{"formula": "α-cristobalite SiO2(101) with a single-silanol density of 4.9 nm⁻²", "case": "gain peak (mostly the scissor of CH2 bonded to C and Mo) in the infrared difference spectrum (after less before, reacting groups only, field normal to the surface, 20 cm-1 line width) of the step O-MoCl4* + BEt3 → O-MoEtCl3* + BEt2Cl (earlier: MoCl5 binds at O-H and loses Cl as HCl), computational cell 1.6 nm² in area", "xc": "r2SCAN+rVV10", "remark": "not checked against measurements; the product may have lower forms", "infrared intensity gained (per cell, as that of one line of the same height) [km/mol]": 3.5}